According to r²SCAN+rVV10, glassy Si$_{23.6}$Al$_{6.1}$B$_{5.7}$Sr$_{5.3}$O$_{38}$N$_{21.4}$ (remark: a learned potential made the glass) has an electronic dielectric constant ε$_{el}$ of 2.92 and a static dielectric constant κ of 7.33. According to r²SCAN+rVV10, glassy B$_{0.901}$N$_{0.099}$:H (29 at.% H, ρ = 2.025 g/cm³) (remark: a learned potential made the glass) has a mean Born charge of B of 0.18 e, a mean Born charge of H of -0.04 e and a mean Born charge of N of -1.68 e. According to r²SCAN+rVV10, glassy germanium-tellurium-selenium (21 at.% Ge, 11 at.% Te and 68 at.% Se) (remark: a learned potential made the glass) has a density ρ of 4.39 g/cc. At the r²SCAN+rVV10 level, glassy Al-K-Si-Sr-O (cation ratio Al:K:Si:Sr = 46:25:16:13) (remark: a learned potential made the glass) shows an isochoric specific heat capacity from harmonic phonons at 100 K of 0.298 J/g·K, an isochoric specific heat capacity from harmonic phonons at 150 K of 0.427 J/g·K, an isochoric specific heat capacity from harmonic phonons at 200 K of 0.530 J/g·K, an isochoric specific heat capacity from harmonic phonons at 250 K of 0.611 J/g·K, an isochoric specific heat capacity from harmonic phonons at room temperature of 0.676 J/g·K and an isochoric specific heat capacity from harmonic phonons at 400 K of 0.768 J/g·K.